Calculated properties

## anatase-type tin dioxide, (100) surface plane, 4.0 Å slab
LDA results
ionization potential: 7.6 eV
measured: SnO2 (P42/mnm): ionisation energy 8.6 eV